First-principles data

Formula; System; Method; Remark; Defect-induced band shift relative to the Fermi level in cation plane 1 [eV]; Defect-induced band shift relative to the Fermi level in cation plane 2 [eV]; Defect-induced band shift relative to the Fermi level in cation plane 3 [eV]; Defect-induced band shift relative to the Fermi level in cation plane 4 [eV]; Defect-induced band shift relative to the Fermi level in cation plane 5 [eV]; Defect-induced band shift relative to the Fermi level in cation plane 6 [eV]
a shorted capacitor of polar (Pca21) ZrO2 (111) between Ru(0001) electrodes; 6 cation planes thick, hcp Ru strained to fit the film, abrupt single-domain model, polarization counted from cubic fluorite, polarized from bottom to top, with one O vacancy just above cation plane 5 from the bottom (by its place in the cubic fluorite), on a site that is fourfold in the bulk, one per 46 Å², neutral cell, planes counted from the interface that the polarization points away from; r2SCAN+rVV10; not checked against measurements; -0.09; -0.24; -0.43; -0.66; -0.46; -0.10